Computed values

| crystal | theory | magnetic moment per atom [μB/atom] |
|---|---|---|
| beta-dizinc pyrophosphate | r²SCAN+rVV10 | 0.00 |